Simulation summary

According to DFT (PBEsol), monoclinic Ga<sub>2</sub>In<sub>2</sub>N<sub>3</sub>As(010) surface (Cm) (6.8 Å thin film) has a calculated direct band gap of 0.620 eV.

According to r2SCAN meta-GGA, a Pd-for-Ag substitution (site 1 of 4) in orthorhombic Ag<sub>8</sub>Ba<sub>3</sub> (Immm) (sublattice concentration 1/24) has an a-axis length of 4.531 Å, a b lattice parameter of 4.780 Å, a c-axis lattice parameter of 28.07 Å, a mean dopant–neighbour distance over the 4 closest atoms of 2.747 Å and a change in average atomic volume of -0.443 %.

At the r2SCAN meta-GGA level, monoclinic Pb<sub>2</sub>La<sub>5</sub>O<sub>12</sub> (C2/m) shows an electronic density of states near the Fermi level (within about 0.4 eV) of 0.961 states/eV per atom, a G<sub>VRH</sub> of 43.99 GPa, an isotropic Young's modulus in the Voigt–Reuss–Hill (VRH) scheme of 118.0 GPa, a Poisson's ratio (Voigt–Reuss–Hill average) of 0.341, a polycrystalline longitudinal sound velocity of 5.136 km s⁻¹ and a polycrystalline transverse sound velocity of 2.525 km s⁻¹.

According to PBEsol+D3(BJ), a neutral B vacancy (site 3 of 3) in Ga2AlB3As6 (Cm) (48-atom cell, from the pure elements) (remark: doubtful: it includes the strain energy of another functional's geometry) has an E<sub>form</sub> of 1.44 eV.

According to r²SCAN+SOC, orthorhombic Ag<sub>5</sub>Au<sub>6</sub>Ge(001) surface (Immm) (12.2 Å thin film) (remark: doubtful: the k-mesh, or the interpolation on it, may be too coarse) has a vacuum work function of 4.65 eV.

At the HSE06 hybrid DFT level, a Pd-for-Au substitution in rhombohedral AuMg<sub>2</sub>Ba (R3m) (sublattice concentration 1/8) shows a substitutional energy of -0.21 eV.

According to r²SCAN+D3(BJ)-ATM, an As-for-Te substitution in monoclinic ZnFr<sub>2</sub>Te<sub>2</sub> (C2/c) (sublattice concentration 1/12) has a substitutional energy of 1.94 eV.

According to HSE06 hybrid DFT, a Hf-for-Ta substitution (14-fold site) in tetragonal Mo<sub>3</sub>Ta<sub>4</sub> (I4/mmm) (sublattice concentration 1/20) has an electronic density of states near the Fermi level (within about 0.4 eV) of 0.789 states/eV per atom.

At the r2SCAN meta-GGA level, neutral C at an interstitial site in cubic Zn<sub>3</sub>Mo (Pm-3m) (calculated in a cell of 32 atoms) shows an electronic density of states near the Fermi level (within about 0.4 eV) of 0.264 states/eV per atom.

At the r²SCAN+D3(BJ) level, a neutral missing Ca atom in rhombohedral CaI<sub>2</sub> (R-3m) (calculated in a cell of 36 atoms) shows a total spin moment per cell of 2 Bohr magnetons and a largest local spin magnetic moment μ<sub>spin</sub> of 0.258 Bohr magnetons.

At the r2SCAN meta-GGA level, the (100) surface of LuAu4 (I4/m) (9.9 Å film) shows a vacuum work function of 4.70 eV.

According to HSE06 hybrid DFT, Nb substituting for Zn in InGaZnO4 (R3m) (1 in 4) (remark: doubtful: it includes the strain energy of another functional's geometry) has a substitutional energy of 0.74 eV.

According to r2SCAN meta-GGA, a neutral missing Te atom (site 1 of 2) in orthorhombic ordered MgS<sub>0.25</sub>Te<sub>0.75</sub> (Pmm2) (32-atom cell, μ<sub>i</sub> = μ<sub>i</sub>(pure element)) has an E<sub>form</sub> of 3.94 eV.

At the DFT (PBEsol) level, Cu2CdI4 (Fmm2) shows a directional harmonic mean hole mass ⟨1/m<sub>h</sub>*⟩⁻¹ of 0.541 m0.

At the HSE06 hybrid DFT level, Ba substituting for Sr in SrNi2Si2N (I4/mmm) (1 in 5) shows a substitutional energy of 0.48 eV.

According to HSE06 hybrid DFT, orthorhombic TaTi<sub>2</sub>Si<sub>6</sub> (C222) has an electronic density of states near the Fermi level (within about 0.4 eV) of 0.241 states/eV per atom.

At the r2SCAN meta-GGA level, orthorhombic AgYBaSSe<sub>2</sub> (Cmcm) shows an a-axis length of 4.241 Å, a b lattice parameter of 14.07 Å and a c-axis lattice parameter of 10.49 Å.

According to DFT-LDA, neutral H at an interstitial site in triclinic Cd<sub>3</sub>Pb<sub>4</sub>SeTe<sub>6</sub> (P-1) (calculated in a cell of 28 atoms) has a calculated HOMO-LUMO energy gap ΔE<sub>HL</sub> of 0.000 eV.

According to r²SCAN+D3(BJ)-ATM, Se substituting for O (2-fold site) in MgVO3 (Cmcm) (1 in 18) has a total spin moment per cell of 6 Bohr magnetons and a largest local spin magnetic moment μ<sub>spin</sub> of 0.961 Bohr magnetons.

According to r2SCAN meta-GGA, monoclinic WTa<sub>2</sub>Ge<sub>3</sub>Si<sub>3</sub>(001) surface (C2) (6.6 Å thin film) has an electronic density of states near the Fermi level (within about 0.2 eV) of 0.630 states/eV per atom.

According to HISS, a Se-for-Te substitution in rhombohedral PtTe (R-3m) (sublattice concentration 1/26) has an electronic density of states near the Fermi level (within about 0.4 eV) of 0.347 states/eV per atom.

At the DFT (PBEsol) level, chalcopyrite-ordered In<sub>0.5</sub>Ga<sub>0.5</sub>As(110) surface (10.4 Å thin film) shows a conduction band minimum below the vacuum level of 4.12 eV.

At the r²SCAN+SOC level, neutral interstitial C in hexagonal ordered Ta<sub>0.5</sub>Nb<sub>0.5</sub>C (P-6m2) (calculated in a cell of 32 atoms) shows an electronic density of states near the Fermi level (within about 0.4 eV) of 0.335 states/eV per atom.

According to r²SCAN+SOC, a neutral Ag antisite on the In site (next to 3 Ag and 6 In) in trigonal In<sub>2</sub>Ag<sub>3</sub>Au<sub>3</sub> (P3m1) (32-atom cell, μ<sub>i</sub> = μ<sub>i</sub>(pure element)) (remark: doubtful: it includes the strain energy of another functional's geometry) has an E<sub>form</sub> of -0.47 eV.

At the PET-OMat-S (machine-learned potential) level, monoclinic ordered Hf<sub>0.625</sub>Ti<sub>0.375</sub>C (C2/m) shows a Debye characteristic temperature from elastic data of 542.3 K.

According to DFT (PBEsol), a neutral missing P atom (site 3 of 4) in rhombohedral ordered In<sub>0.25</sub>Al<sub>0.75</sub>P (R3m) (calculated in a cell of 32 atoms) (remark: doubtful: the moment doesn't fit the electron count, so bands are partly filled on this k-mesh) has a total spin moment per cell of 0.556 Bohr magnetons and a largest local spin magnetic moment μ<sub>spin</sub> of 0.042 Bohr magnetons.

According to N12, CaZnSi2N4 (I-4) has a K<sub>0</sub> of 166 GPa.

According to DFT-LDA, a Co-for-Se substitution in β-InSe (doped with 25% cobalt) (remark: doubtful) has a total spin moment per cell of 0.172 Bohr magnetons and a largest local spin magnetic moment μ<sub>spin</sub> of 0.184 Bohr magnetons.

At the TM level, Pt substituting for Ni in TiNiAl5 (P4/mmm) (1 in 4) (remark: doubtful: it includes the strain energy of another functional's geometry) shows a substitutional energy of -0.56 eV.

At the HSE06 hybrid DFT level, the (11-20) surface of Zn2In2O5 (R3m) (3.4 Å film) shows an IP of 6.64 eV.

According to r²SCAN0, orthorhombic ZnSr<sub>2</sub>AsSb (Cmc2<sub>1</sub>) has a calculated electronic band gap of 1.59 eV.

At the HSE03+SOC level, the (10-10) surface of BaAg2Al (P63/mmc) (7.9 Å film) shows a calculated electronic band gap of 0.00 eV.